DFT results

Q: What does r2SCAN + a Boltzmann size-effect model give for ScPtGa (Pnma) ((110) top surface, current along [001], single crystal with fully diffuse surfaces) (remark: not checked against measurements; its bulk resistivity comes from a calculation that missed its lab check)?
A: The resistivity of a 5 nm wide square wire at 295 K is 83.1 micro-ohm cm, the resistivity of a 10 nm wide square wire at 295 K is 62.4 micro-ohm cm and the resistivity of a 20 nm wide square wire at 295 K is 51.8 micro-ohm cm.

Task: estimate the r2SCAN + a Boltzmann size-effect model result for CaNiIn4 (Cmcm) ((001) top surface, current along [100], single crystal with fully diffuse surfaces) (remark: not checked against measurements; its bulk resistivity comes from a calculation that missed its lab check).
Answer: resistivity of a 5 nm wide square wire at 295 K 31.7 micro-ohm cm, resistivity of a 10 nm wide square wire at 295 K 20.6 micro-ohm cm and resistivity of a 20 nm wide square wire at 295 K 14.9 micro-ohm cm